First-principles data

We ran HSE06 on bismuth replacing tellurium (BiTe) in cubic magnesium cadmium telluride (Mg$_3$CdTe$_4$) in P-43m (an ordered alloy) and found that its nearest-neighbour Bi–Te distance, charge state +3 is 2.95 Å, its Bi displacement from the ideal lattice site, charge state +3 is 1.53 Å, its nearest-neighbour Bi–Mg distance, charge state +2 is 2.94 Å, its Bi displacement from the ideal lattice site, charge state +2 is 1.02 Å, its nearest-neighbour Bi–Mg distance, charge state +1 is 2.91 Å and its Bi displacement from the ideal lattice site, charge state +1 is 0.18 Å.